Simulation summary

gaseous Nb(NtBu)(NEt2), name: (tert-butylimido)(diethylamido)niobium / ωB97M-V//ωB97X-D3(BJ) (remark: a ground state's spin is unsure) / Nb 4d share of the orbital emptied by vertical ionization 47 % / Nb 5s share of the orbital emptied by vertical ionization 45 % / root-mean-square radius of the orbital emptied by vertical ionization 1.8 Å
gaseous NbH3, name: niobium trihydride / ωB97M-V//ωB97X-D3(BJ) (remark: a structure keeps a stray imaginary mode) / Nb 4d share of the orbital emptied by vertical ionization 97 % / root-mean-square radius of the orbital emptied by vertical ionization 1.2 Å
gaseous NbCl, name: niobium monochloride / ωB97M-V//ωB97X-D3(BJ) / Nb 4d share of the orbital emptied by vertical ionization 81 % / Cl 3p share of the orbital emptied by vertical ionization 13 % / share of the orbital emptied by vertical ionization that lies outside the free atoms' occupied shells 6 % / root-mean-square radius of the orbital emptied by vertical ionization 1.5 Å
gaseous NbF2Cl, name: chlorodifluoroniobium / ωB97M-V//ωB97X-D3(BJ) / Nb 4d share of the orbital emptied by vertical ionization 74 % / Cl 3p share of the orbital emptied by vertical ionization 17 % / share of the orbital emptied by vertical ionization that lies outside the free atoms' occupied shells 5 % / root-mean-square radius of the orbital emptied by vertical ionization 1.4 Å